Simulation summary

When an O atom (in O2Ru; bonded to Ru) of reacted RuO4 (split into ClO2Ru (with Cl from the slab, on Si) and 2 × O (on Si)) on Si(111), with one Cl on each top Si atom (coverage 0.87 per nm²) is calculated with r2SCAN+rVV10 (remark: other products may be lower), the d_O-Ru is 1.61 angstrom and the z − z(top heavy atom of the adsorbate-free surface) is 2.5 angstrom. When an O atom (in HO3Ru; bonded to Ru, and to Ge of the surface) of reacted RuO4 (split into GeHO3Ru (with GeH from the slab, on Ge) and O (on Ge)) on dimerized Ge(100) (2×1) with a monolayer of H, one on each dimer atom (at a coverage of 0.78/nm²) is calculated with r2SCAN+rVV10 (remark: other products may be lower), the d_O-Ru is 1.91 angstrom, the adsorbate–surface O–Ge bond length is 1.85 angstrom and the z − z(top heavy atom of the adsorbate-free surface) is 1.6 angstrom.